DFT results

Formula	Case	Theory	Remark	Quadrupole coupling C_Q of ⁷¹Ga [MHz]
amorphous InGaZnO4 (a-InGaZnO4)	Ga atom (bonded to 4 O; 2.98 Å from the defect) at an O vacancy holding one H (charge -1; as H on metal; the missing O was bonded to 1 In, 1 Ga and 1 Zn; nearest metals Zn at 2.0 Å, In at 2.1 Å, Ga at 2.2 Å, Ga at 2.6 Å and Ga at 2.9 Å)	LAK on r²SCAN geometries	such values missed their lab check; a learned potential made the glass; it may ionize in a larger cell; metals trap two of the electrons, and in HSE06 such forms are almost never as stable as charge +1	12.5